Simulation summary

Task: estimate the DFT-PBE result for the (100) surface of SnPbSeTe in P4/nmm (4.4 Å film).
Answer: electron affinity 3.52 eV

Task: estimate the AM05 result for the (001) surface plane of baddeleyite-type TaNO (slab thickness = 7.7 Å).
Answer: electron affinity 4.85 eV

Task: estimate the DFT (r2SCAN) result for a neutral S vacancy (next to 2 Sn and 1 Zr) in a sheet of ZrSn2S6 (27-atom cell) (remark: doubtful).
Answer: electron affinity 5.39 eV

Task: estimate the DFT-PBE result for the (10-10) surface plane of hexagonal InAlO3 in P63/mmc, No. 194 (slab thickness = 11.3 Å).
Answer: electron affinity 4.18 eV

Q: What does HSE06@PBE give for the (11-20) surface of Ge2STe in R3m (8.0 Å film)?
A: The electron affinity is 3.79 eV.

In experiments on Cu2O (Pn-3m), the electron affinity is 3.1 eV (approximate value).
Task: estimate the HSE03 result for the (111) surface plane of cubic red copper oxide in Pn-3m, No. 224 (slab thickness = 5.0 Å).
Answer: electron affinity 4.23 eV

Task: estimate the PBE+D3(BJ) result for a 2D sheet of hexagonal WSTe in P63mc, No. 186 (N = 2 layers) (remark: doubtful).
Answer: electron affinity 3.01 eV

When SnO2 (P42/mnm) is measured, the electron affinity is 4.3 eV.
Task: estimate the DFT-PBEsol result for the (100) surface plane of tetragonal rutile tin(IV) oxide (slab thickness = 4.8 Å).
Answer: electron affinity 6.25 eV

Task: estimate the HSE06@PBE result for the (110) surface plane of tetragonal ordered Ge0.5Si0.5C in I-42d, No. 122 (7.9 Å slab, dangling bonds saturated with H).
Answer: electron affinity 2.23 eV

Q: What does r2SCAN+rVV10 give for the (010) surface plane of orthorhombic InScYN3 in Imm2, No. 44 (slab thickness = 9.4 Å)?
A: The electron affinity is 2.38 eV.

Task: estimate the rev-vdW-DF2 result for a 2D sheet of rhombohedral Zn2PI in R3m, No. 160 (N = 4 layers) (remark: doubtful: the result may have an error that comes from the set-up or the analysis).
Answer: electron affinity 3.40 eV

Task: estimate the HSEsol result for the (10-10) surface plane of hexagonal SnKAs in P63mc, No. 186 (slab thickness = 3.6 Å).
Answer: electron affinity 3.52 eV

Q: What does hybrid DFT (HSE06) give for the (010) surface of SnSiO4 in Cmmm (12.9 Å film)?
A: The electron affinity is 5.30 eV.

Task: estimate the DFT (r2SCAN) result for the (110) surface plane of chalcopyrite BeSiAs2 in I-42d, No. 122 (slab thickness = 3.8 Å).
Answer: electron affinity 4.33 eV

Q: What does DFT-PBEsol give for the (010) surface of MgZnO2 in Pmc21 (16.8 Å film)?
A: The electron affinity is 3.51 eV.

Task: estimate the DFT-PBEsol result for the (11-20) surface of InGaAlAs3 in P3m1 (8.2 Å film).
Answer: electron affinity 4.08 eV

Q: What does PBEsol+D3(BJ) give for the (100) surface plane of orthorhombic AlGa2As3 in Imm2, No. 44 (slab thickness = 10.2 Å)?
A: The electron affinity is 4.32 eV.

Task: estimate the DFT-PBE result for a (110) film of SrTe (about 9 Å thick, with Ba for the outermost Sr).
Answer: electron affinity 2.37 eV

Q: What does PBE+D3(BJ) give for the (110) surface of diamond-cubic Ge in Fd-3m (4.0 Å film, hydrogen-capped)?
A: The electron affinity is 3.13 eV.

In the lab, ZnSe (F-43m) shows an electron affinity of 4.09 eV (approximate value).
Task: estimate the hybrid DFT (HSE06) result for the (11-20) surface of wurtzite ZnSe in P63mc (10.1 Å film).
Answer: electron affinity 3.48 eV

Task: estimate the HSEsol result for a sheet of WSSe in R3m (2 layers) (remark: doubtful).
Answer: electron affinity 3.19 eV

Task: estimate the r2SCAN0+D4 result for the (11-20) surface of In2GaAl2P5 in R3m (6.0 Å film).
Answer: electron affinity 4.30 eV

As measured, BN (cubic, F-43m) has an electron affinity of -0.3 eV.
Task: estimate the DFT-PBE result for the (11-20) surface plane of wurtzite boron nitride (slab thickness = 3.8 Å).
Answer: electron affinity 4.03 eV

Q: What does rev-vdW-DF2 give for a 2D sheet of hexagonal titanium disulphide in P63/mmc, No. 194 (layer count 1)?
A: The electron affinity is 6.20 eV.